With PET-OMAD-S (machine-learned potential), we obtain for Ta9Zn2Pd25 [Immm] (middle pair) a pair interaction energy (negative = attractive) of -0.010 eV.
With hybrid DFT (HSE06), we obtain for Hf7TiZn2Ge2C4 [Cm] (close pair) (remark: doubtful: it includes the strain energy of another functional's geometry) a pair interaction energy (negative = attractive) of -0.051 eV.
Calculations on monoclinic Sr4Zn3SF13 [Pm] (close pair) with vdW-DF-cx (remark: doubtful: it includes the strain energy of another functional's geometry) yield a pair interaction energy (negative = attractive) of -0.953 eV.
With hybrid DFT (HSE06), we obtain for triclinic Al5B20C2N23 [P1] (middle pair) (remark: doubtful: it includes the strain energy of another functional's geometry) a pair interaction energy (negative = attractive) of -0.603 eV.
With hybrid DFT (HSE06), we obtain for monoclinic Au8CdCu5Zn2 [Cm] (far pair) (remark: doubtful: it includes the strain energy of another functional's geometry) a pair interaction energy (negative = attractive) of -0.306 eV.
Calculations on triclinic Na6Np2O7N [P1] (far pair) with DFT (r2SCAN) (remark: doubtful: it includes the strain energy of another functional's geometry) yield a pair interaction energy (negative = attractive) of 0.159 eV.
Calculations on monoclinic Ti11SbAl4C8 [Pm] (close pair) with hybrid DFT (HSE06) (remark: doubtful: it includes the strain energy of another functional's geometry) yield a pair interaction energy (negative = attractive) of 0.115 eV.
With MACE-MPA-0 (machine-learned potential), we obtain for monoclinic Cu4Zn2Si2TeSe7 [Cc] (middle pair) a pair interaction energy (negative = attractive) of -0.049 eV.
Calculations on triclinic LaPd4Zn7Ga [P1] (middle pair) with HSEsol (remark: doubtful: it includes the strain energy of another functional's geometry) yield a pair interaction energy (negative = attractive) of 0.016 eV.
With DFT (PBEsol), we obtain for orthorhombic CaLa13Zr2 [Amm2] (middle pair) (remark: doubtful) a pair interaction energy (negative = attractive) of 0.058 eV.
Calculations on orthorhombic HfW2MoSi7As [Amm2] (close pair) with WC (remark: doubtful: it includes the strain energy of another functional's geometry) yield a pair interaction energy (negative = attractive) of 0.006 eV.
With OFR2, we obtain for monoclinic Pd3Nb6S16Br2 [Cm] (close pair) (remark: doubtful: it includes the strain energy of another functional's geometry) a pair interaction energy (negative = attractive) of -0.206 eV.
With r2SCAN+SOC, we obtain for orthorhombic TaTi7N4 [Immm] (close pair) (remark: doubtful: it includes the strain energy of another functional's geometry) a pair interaction energy (negative = attractive) of 0.109 eV.
With DFT (PBEsol), we obtain for cubic Fe5AgGe2 [Pn-3m] (far pair) (remark: doubtful) a pair interaction energy (negative = attractive) of 0.517 eV.
With DFT (r2SCAN), we obtain for triclinic ScAg5O9 [P1] (middle pair) a pair interaction energy (negative = attractive) of -0.068 eV.
With DFT (PBEsol), we obtain for triclinic In3TiGa5Sb9 [P1] (close pair) a pair interaction energy (negative = attractive) of -0.059 eV.